Calculated properties

wurtzite ZnO, complex formed by a Zn-site vacancy and a Zn-site vacancy | HSE06 (remark: the host may rearrange around v_Zn–v_Zn(0)) | pair binding energy for Fermi energy at the valence band edge (energy released on pairing): 0.81 eV | pair binding energy for neutral pair from neutral constituents (energy released on pairing): 1.48 eV
La-V-Al compound LaV2Al20 in Fd-3m, no. 227, (110) facet, terminated by 5 Al, with 2 Al beneath | r²SCAN | electron work function: 4.12 eV
Al7BN8 in Cm, no. 8, Cr at the Al position, on the 4b lattice site at 0.34, 0.24, 0.17 | r2SCAN with HSE06 band edges | (0/-) charge transition level above the VBM: 3.62 eV | (0/-) charge transition level below the CBM: 1.47 eV | (-/2-) charge transition level above the VBM: 4.58 eV | (-/2-) charge transition level below the CBM: 0.50 eV
magnesium vanadium rhodium boride Mg2VRh5B2 in P4/mbm, no. 127, (310) facet, Mg-terminated, with B beneath and, on the other side, Mg-terminated, with V2Rh2B2 beneath | r²SCAN | surface energy γ̄ (mean of top and bottom surfaces): 2.19 J/m^2 | tensile surface stress averaged over both faces and all in-plane directions: 0.6 N/m
yttrium aluminum germanide YAlGe in Cmcm, no. 63, (130) facet, Ge-terminated, with Y beneath | r²SCAN | specific surface energy: 0.98 J/m^2
NbAs0.733P0.267 in I41md, no. 109, randomly substituted solid solution | r²SCAN | average Nb–As nearest-neighbor distance: 2.62 Å | average Nb–P nearest-neighbor distance: 2.57 Å
strontium calcium phosphide SrCa2P2 in P-3m1, no. 164, P interstitial, growth conditions giving the lowest defect formation energy | r2SCAN+rVV10 with HSE06 band edges (remark: further charges may be stable) | defect formation enthalpy with the Fermi energy at midgap: 2.29 eV
SrSnSi3O9 in P-6c2, Gd on Sr's site | r2SCAN with HSE06 band edges | number of unpaired electrons outside 4f shells in charge state +1: 0.00 | number of unpaired electrons outside 4f shells in charge state 0: 1 | number of unpaired electrons outside 4f shells in charge state -1: 0.00
brannerite-type CuV2O6(110) slab in C2/m, no. 12, O-terminated, with O and V beneath | r²SCAN | specific surface energy: 0.60 J/m^2
low quartz (SiO2), complex formed by Zr at the Si position and a Si-site vacancy | r²SCAN (remark: Zr_Si–v_Si(-4) can rearrange into a lower defect; Zr_Si–v_Si(-4) has rearranged away from the named sites; Zr_Si–v_Si(-4) may not be converged; Zr_Si–v_Si can rearrange into a lower defect) | metastable (3-/4-) charge transition level above the VBM: 4.96 eV
Cu6Zn3Sn3Se4S8 in Cm, no. 8, vanadium at the Sn position, Wyckoff site 2a, x = 0.67, y = 0, z = 0.84 | r2SCAN with HSE06 band edges | (+/0) charge transition level above the VBM: 0.14 eV | (+/0) charge transition level below the CBM: 0.79 eV | (0/-) charge transition level above the VBM: 0.76 eV | (0/-) charge transition level below the CBM: 0.16 eV
lanthanum aluminum germanide La2Al2Ge3 in C2/m, no. 12, (10-1) facet, Ge-terminated, with Al beneath | r²SCAN | specific surface energy: 0.73 J/m^2
silver copper vanadium telluride Ag2CuVTe4 in P-42m, no. 111, (100) facet, terminated by half a layer of Ag, with 2 Te beneath, from the bulk band edges | r2SCAN+rVV10 | ionization potential (IP): 4.21 eV
Ba2CdB6O12 in R-3, (01-15) surface, ending in O over O and O, from the bulk band edges | HSE06 | ionization potential (IP): 7.44 eV
HfZrO4 in P21, (10-1) surface, ending in 2 O over O | r²SCAN | specific surface energy: 1.72 J/m^2
beta-RuP4 in P-1, (22-1) surface, ending in 2 P over Ru3P8, from the bulk band edges | r²SCAN | ionization potential (IP): 5.36 eV
sodium phosphide NaP in P212121, no. 19, As at the P position, 4a site at x = 0.15, y = 0.18, z = 0.12, growth conditions giving the lowest defect formation energy | r2SCAN with HSE06 band edges | formation energy (charge +2, Fermi level at VBM): 1.01 eV | formation energy (charge 0, Fermi level at VBM): 0.03 eV | formation energy (charge -1, Fermi level at VBM): 1.94 eV | formation energy (charge -2, Fermi level at VBM): 3.84 eV
hexagonal La2O3 in P-3m1, no. 164, complex formed by Sr at the La position and Y at the La position | PBE0 | (0/-) charge transition level above the VBM: 1.03 eV
zinc molybdenum oxide ZnMo2O7 in P21, no. 4, Co at the Zn position | r2SCAN with HSE06 band edges | (0/-) charge transition level above the VBM: 4.17 eV | (0/-) charge transition level below the CBM: 0.69 eV
YWN3 in C2/c, W vacancy | HSE06 (remark: further charges may be stable) | (3+/2+) charge transition level above the VBM: 0.67 eV | (3+/2+) charge transition level below the CBM: 2.70 eV | (2+/0) charge transition level above the VBM: 1.58 eV | (2+/0) charge transition level below the CBM: 1.79 eV | (0/-) charge transition level above the VBM: 2.70 eV | (0/-) charge transition level below the CBM: 0.68 eV
cobalt vanadium sulfide Co2VS3 in P21/m, no. 11 | HSE06 | calculated band gap of the monolayer: 1.08 eV
barium gallium tin hydride BaGaSnH in P3m1, no. 156, Sn on the Ga site | r2SCAN with HSE06 band edges (remark: further charges may be stable) | (+/-) charge transition level above the VBM: 0.74 eV | (+/-) charge transition level below the CBM: 0.08 eV
SiS2 in P21/c, no. 14, S-site vacancy, Wyckoff 4e, fractional coordinates (0.25, 0.14, 0.49), defect formation energy minimized over allowed chemical potentials | r2SCAN+rVV10 with HSE06 band edges | defect formation enthalpy with the Fermi energy at midgap: 1.24 eV
TaN in P-6m2, Ag migration by the vacancy mechanism, WC-type, on Ta's site, paired with a vacancy of Ta | r²SCAN | migration barrier in the (0 0 1) plane: 3.12 eV | maximum E_saddle among steps that move the dopant: 1.62 eV | upper limit of the migration energy for three-dimensional diffusion: 4.50 eV